{"compound": "the aqueous half-reaction [WO2F3(OH)]²⁻ + e⁻ ⇌ [WO2F3(OH)]³⁻", "method": "ωB97M-V/SMD//B3LYP-D4 with 12 explicit outer waters", "remark": "the method's mean absolute error on like measurements is 0.19 V", "standard reduction potential vs. SHE [V]": -1.24}
{"compound": "aqueous [TiF(H2O)5]³⁺/²⁺ couple", "method": "r2SCAN-D4/SMD//B3LYP-D4 with no outer waters and a literature proton hydration energy", "remark": "the same calculation in ωB97M-V/SMD missed its lab check; the method's mean absolute error on like measurements is 0.26 V", "standard reduction potential vs. SHE [V]": 1.23}
{"compound": "one-electron, one-H⁺ reduction of [VOF2(H2O)3] to [VF2(OH)(H2O)3] in aqueous solution", "method": "ωB97M-V/SMD//B3LYP-D4 with no outer waters", "remark": "this method missed its lab check; the method's mean absolute error on like measurements is 0.49 V", "standard reduction potential vs. SHE [V]": 0.54}
{"compound": "monoanion/dianion couple of [TiF5(H2O)] in water", "method": "LC-ωPBE-D3(BJ)/SMD//B3LYP-D4 with no outer waters and a literature proton hydration energy", "remark": "the same calculation in ωB97M-V/SMD missed its lab check; the method's mean absolute error on like measurements is 0.44 V", "standard reduction potential vs. SHE [V]": -1.00}
{"compound": "the aqueous half-reaction [CeF4(H2O)4] + e⁻ ⇌ [CeF4(H2O)3]⁻ + H2O", "method": "LC-ωPBE-D3(BJ)/SMD//B3LYP-D4 with no outer waters and a literature proton hydration energy", "remark": "the same calculation in ωB97M-V/SMD missed its lab check; the method's mean absolute error on like measurements is 0.44 V", "standard reduction potential vs. SHE [V]": 0.92}
{"compound": "the aqueous half-reaction [WOF2(OH)2]⁻ + H2O + H⁺ + e⁻ ⇌ [WF2(OH)3(H2O)]⁻", "method": "ωB97M-V/C-PCM//B3LYP-D4 with no outer waters", "remark": "the same calculation in ωB97M-V/SMD missed its lab check", "standard reduction potential vs. SHE [V]": -1.03}
{"compound": "one-electron aqueous reduction converting [WO2Cl2(OH)(H2O)]⁻ into [WOCl2(OH)3]²⁻", "method": "LC-ωPBE-D3(BJ)/SMD//B3LYP-D4 with no outer waters and a literature proton hydration energy", "remark": "the same calculation in ωB97M-V/SMD missed its lab check; the method's mean absolute error on like measurements is 0.44 V", "standard reduction potential vs. SHE [V]": -0.72}